Computed values

When Mg on Al's site next to Ti on Al's site in wurtzite AlN (space group P63mc) (charge +1, spin 1/2, about Cs symmetry, nucleus: Al with 4 N at 1.89 Å, 2.87 Å from the atom with the most spin) is calculated with HSE06 (remark: rough, as it's sensitive to the k-mesh; the isotropic part lacks core polarization), the smallest-magnitude principal value of the ²⁷Al hyperfine tensor is 8.16 MHz, the principal ²⁷Al hyperfine coupling of second-largest magnitude is 8.18 MHz and the largest-magnitude principal value of the ²⁷Al hyperfine tensor is 9.50 MHz.

We ran HSE06 on a substitutional molybdenum impurity at the aluminum site in α-Al₂O₃ (space group R-3c) (charge +2, spin 1/2, about C1 symmetry, nucleus: Al with 6 O at 1.85 to 1.98 Å, 3.57 Å from the atom with the most spin) (remark: the isotropic part lacks core polarization) and found that its smallest-magnitude principal value of the ²⁷Al hyperfine tensor is 6.55 MHz, its principal ²⁷Al hyperfine coupling of second-largest magnitude is 6.68 MHz and its largest-magnitude principal value of the ²⁷Al hyperfine tensor is 9.64 MHz.

We ran HSE06 on the aluminum–nitrogen complex (Al_{Hf}–N_{O}) in HfO₂ (space group Pca2₁) (charge +3, spin 1/2, on the O site with 3 Hf at a mean 2.10 Å, about C1 symmetry, nucleus: Al with 4 O at 1.79 to 1.89 Å, 1 N at 1.95 Å and 2 Hf at 2.89 to 2.91 Å, part of the defect, 1.95 Å from the atom with the most spin) (remark: the electron may be partly the host's own; the isotropic part lacks core polarization) and found that its smallest-magnitude principal value of the ²⁷Al hyperfine tensor is 26.3 MHz, its principal ²⁷Al hyperfine coupling of second-largest magnitude is 26.9 MHz and its largest-magnitude principal value of the ²⁷Al hyperfine tensor is 42.3 MHz.

When the aluminum–aluminum complex (Al_{Si}–Al_{Si}) in 4H-SiC (4H polytype, charge 0, spin 1, on the quasi-cubic site of Si and the quasi-cubic site of Si, about Cs symmetry, nucleus: Al with 4 C at 1.96 to 2.00 Å, part of the defect, 1.99 Å from the atom with the most spin, mean of 2 alike) is calculated with HSE06 (remark: the ground state is unsure; probably depends on the cell's size; the isotropic part lacks core polarization), the smallest-magnitude principal value of the ²⁷Al hyperfine tensor is -15.3 MHz, the principal ²⁷Al hyperfine coupling of second-largest magnitude is -24.0 MHz and the largest-magnitude principal value of the ²⁷Al hyperfine tensor is -27.2 MHz.

When the aluminum–nitrogen complex (Al_{Sn}–N_{O}) in rutile SnO₂ (space group P4₂/mnm) (charge -1, spin 1/2, about C2v symmetry, nucleus: Al with 5 O at 1.92 to 1.97 Å and 1 N at 2.03 Å, part of the defect, 2.03 Å from the atom with the most spin) is calculated with HSE06 (remark: the isotropic part lacks core polarization), the smallest-magnitude principal value of the ²⁷Al hyperfine tensor is -23.1 MHz, the principal ²⁷Al hyperfine coupling of second-largest magnitude is -24.8 MHz and the largest-magnitude principal value of the ²⁷Al hyperfine tensor is -24.9 MHz.

We ran HSE06 on the aluminum–vacancy complex (Al_{Ge}–V_{O}) in rutile GeO₂ (charge 0, spin 1/2, about C2v symmetry, nucleus: Al with 5 O at 1.77 to 1.86 Å, part of the defect, 3.72 Å from the atom with the most spin) (remark: this charge is never the stable one; the isotropic part lacks core polarization) and found that its smallest-magnitude principal value of the ²⁷Al hyperfine tensor is 1.94 MHz, its principal ²⁷Al hyperfine coupling of second-largest magnitude is 2.10 MHz and its largest-magnitude principal value of the ²⁷Al hyperfine tensor is 5.84 MHz.